First-principles data

We ran r2SCAN meta-GGA on Fe5Al3 in Im-3m, cubic and found that its CIELAB lightness is 75, its CIELAB a* is 2, its CIE b* is 4 and its C* (CIELAB color) is 4.

When Y2NiN2 in I4/mmm is calculated with r2SCAN meta-GGA, the CIELAB lightness is 58, the CIELAB a* is 2, the CIE b* is 0.00 and the C* (CIELAB color) is 2.

We ran r2SCAN meta-GGA on La2Pt2Zn in P4/mbm, tetragonal and found that its CIELAB lightness is 74, its CIELAB a* is 7, its CIE b* is 1 and its C* (CIELAB color) is 7.

When La2MnCuN in P4/mmm, tetragonal is calculated with r2SCAN meta-GGA, the CIELAB lightness is 74, the CIELAB a* is 1, the CIE b* is 2 and the C* (CIELAB color) is 2.

When Ca3Y3MgTe8 in R-3m, rhombohedral is calculated with r2SCAN+rVV10, the CIELAB lightness is 56, the CIELAB a* is 1, the CIE b* is -11 and the C* (CIELAB color) is 11.

We ran r2SCAN meta-GGA on La2Pt in Pnma, orthorhombic and found that its CIELAB lightness is 81, its CIELAB a* is -2, its CIE b* is 11 and its C* (CIELAB color) is 12.

We ran r2SCAN meta-GGA on Ti3PSe3 in I4132 and found that its CIELAB lightness is 68, its CIELAB a* is 5, its CIE b* is 6 and its C* (CIELAB color) is 8.

When TbPd2Ge2 in I4/mmm, tetragonal is calculated with r2SCAN meta-GGA, the CIELAB lightness is 73, the CIELAB a* is 7, the CIE b* is 8 and the C* (CIELAB color) is 11.

We ran r2SCAN meta-GGA on CaTcIrSi2 in I-4m2, tetragonal and found that its CIELAB lightness is 74, its CIELAB a* is 0.00, its CIE b* is 5 and its C* (CIELAB color) is 5.

We ran r2SCAN+rVV10 on Y5Te6 in C2/m, monoclinic and found that its CIELAB lightness is 51, its CIELAB a* is -7, its CIE b* is -9 and its C* (CIELAB color) is 12.

When Co5Ir in Cmmm, orthorhombic is calculated with r2SCAN meta-GGA, the CIELAB lightness is 84, the CIELAB a* is -1, the CIE b* is 5 and the C* (CIELAB color) is 5.

When La2CoPtC in P4/mmm, tetragonal is calculated with r2SCAN meta-GGA, the CIELAB lightness is 76, the CIELAB a* is 0.00, the CIE b* is 7 and the C* (CIELAB color) is 7.

When LaPt6Ge3Si in P-6m2 is calculated with r2SCAN meta-GGA, the CIELAB lightness is 74, the CIELAB a* is 2, the CIE b* is 0.00 and the C* (CIELAB color) is 2.

We ran r2SCAN meta-GGA on La2MgGa in Cmcm, orthorhombic and found that its CIELAB lightness is 83, its CIELAB a* is -2, its CIE b* is 1 and its C* (CIELAB color) is 2.

When Ti6GeSb2 in P-62m is calculated with r2SCAN meta-GGA, the CIELAB lightness is 74, the CIELAB a* is 6, the CIE b* is 3 and the C* (CIELAB color) is 7.

We ran r2SCAN meta-GGA on zinc-blende InN and found that its CIELAB lightness is 52, its CIELAB a* is 0.00, its CIE b* is 1 and its C* (CIELAB color) is 1.

When CaScInGa in P4mm, tetragonal is calculated with r2SCAN meta-GGA, the CIELAB lightness is 81, the CIELAB a* is -3, the CIE b* is 2 and the C* (CIELAB color) is 4.

When CaFeSn3 in I4mm is calculated with r2SCAN meta-GGA, the CIELAB lightness is 80, the CIELAB a* is 1, the CIE b* is 1 and the C* (CIELAB color) is 1.

We ran r2SCAN meta-GGA on La2Cu15Ag2 in R-3m, rhombohedral and found that its CIELAB lightness is 81, its CIELAB a* is 3, its CIE b* is 5 and its C* (CIELAB color) is 6.

When CuPtSe3 in C2/m, monoclinic is calculated with r2SCAN meta-GGA, the CIELAB lightness is 75, the CIELAB a* is 1, the CIE b* is -3 and the C* (CIELAB color) is 4.

When PdCu7 in Fm-3m, cubic is calculated with r2SCAN meta-GGA, the CIELAB lightness is 86, the CIELAB a* is 0.00, the CIE b* is 6 and the C* (CIELAB color) is 6.

When Ca2Pt3Sn in R-3m, rhombohedral is calculated with r2SCAN meta-GGA, the CIELAB lightness is 84, the CIELAB a* is 1, the CIE b* is 5 and the C* (CIELAB color) is 5.

We ran r2SCAN meta-GGA on Nb2W in Fmmm, orthorhombic and found that its CIELAB lightness is 80, its CIELAB a* is 2, its CIE b* is 1 and its C* (CIELAB color) is 2.

When Y4Pt3 in R-3, rhombohedral is calculated with r2SCAN meta-GGA, the CIELAB lightness is 78, the CIELAB a* is -1, the CIE b* is 11 and the C* (CIELAB color) is 11.